First-principles data

Calculations on ZrPtSi in P6<sub>3</sub>mc with DFT-HSE06 yield a DOS near E<sub>F</sub> (about ±0.4 eV) of 0.197 states/eV per atom.
With DFT-HSE06, we obtain for La<sub>2</sub>RhAl<sub>4</sub>Ge<sub>2</sub>(100) in I4/mmm (film thickness 4.3 Å) a calculated band gap of 0.00 eV.
Calculations on RaIrPtO<sub>6</sub> in P312 with DFT-r2SCAN yield a lattice parameter a of 5.301 Å, a lattice parameter c of 5.917 Å, a ρ<sub>calc</sub> of 8.181 g cm⁻³, a nearest-neighbor distance averaged over all atoms of 2.049 Å and a mean O–neighbor distance (2 nearest neighbors) of 1.983 Å.
With DFT-r2SCAN, we obtain for Y<sub>4</sub>N<sub>3</sub>(100) in I4/mmm (film thickness 4.9 Å) a nearest-neighbor distance averaged over all atoms of 2.284 Å, a slab thickness between the outermost nuclei of 2.608 Å and a shortest interatomic distance of 2.243 Å.
Calculations on a substitutional Al impurity at the In site (AlIn) in La<sub>4</sub>RhIn in C2/c (substituted fraction x = 1/4) with mBEEF yield a DOS near E<sub>F</sub> (about ±0.4 eV) of 0.971 states/eV per atom.
Calculations on neutral Pd on the Ca site (PdCa) in Ca<sub>2</sub>Pd<sub>2</sub>Si in Fdd2 (30-atom host supercell) with DFT-r2SCAN yield an average outward relaxation of the first-neighbor shell around the defect of -0.071 Å and a largest displacement of a host atom of 0.262 Å.
Calculations on the (110) surface of Sc3Ru2Pt in P4/mmm (9.1 Å film) with DFT-HSE06 (remark: doubtful: it includes the strain energy of another functional's geometry) yield a surface energy γ of 2.01 J/m2.
With DFT-PBEsol, we obtain for the (11-20) surface of SrZrPI in R3m (4.0 Å film) a DOS near E<sub>F</sub> (about ±0.2 eV) of 1.075 states/eV per atom.
Calculations on a substitutional Sb impurity at the Mg site (SbMg) in MgZnSe<sub>2</sub> in I-42d (substituted fraction x = 1/8) with DFT (LDA) (remark: doubtful: it includes the strain energy of another functional's geometry) yield a ΔE<sub>sub</sub> of 4.27 eV.
With DFT-r2SCAN, we obtain for CdMgZn4O6 in Cm an atomic volume of 12.6 Å^3/atom.
Calculations on a neutral Te-on-W antisite (12-fold site) in a sheet of WSTe (36-atom cell) with DFT-r2SCAN yield an EA of 4.58 eV.
With DFT-r2SCAN, we obtain for Al4CO4 in Cmc21 a calculated largest energy gap near the Fermi level of 4.317 eV and a calculated gap between the highest occupied and lowest unoccupied levels of 4.317 eV.
With DFT-r2SCAN, we obtain for half-Heusler TaIrGe(110) (film thickness 8.4 Å) a nearest-neighbor distance averaged over all atoms of 2.522 Å, a slab thickness between the outermost nuclei of 6.548 Å and a shortest interatomic distance of 2.489 Å.
With DFT-r2SCAN, we obtain for Cu<sub>2</sub>HgIn<sub>2</sub>S<sub>5</sub>(010) in Cm (film thickness 7.9 Å) a calculated band gap of 0.80 eV.
Calculations on a substitutional Li impurity at the Ge site (LiGe) in alpha-quartz germania in P3<sub>1</sub>21 (substituted fraction x = 1/9) with DD-r2SCANH (remark: doubtful) yield a calculated largest energy gap near the Fermi level of 4.048 eV. As measured, undoped GeO2 (hexagonal, quartz type, P3121) has a band gap of 6.6 eV.
With DFT-r2SCAN, we obtain for BaAg<sub>2</sub>Al(10-10) in R-3m (film thickness 7.9 Å) a surface energy γ of 0.88 J/m2.